With PET-MAD-S 1.6 (machine-learned potential), we obtain for Fr2PdH4 (I4/mmm) a c44 of 3.59 GPa, a Poisson's ratio νH in the Hill approximation of 0.357, a polycrystalline P-wave velocity of 1.778 km s⁻¹, a polycrystalline transverse sound velocity of 0.839 km s⁻¹ and a Debye temperature (elastic) of 93.53 K.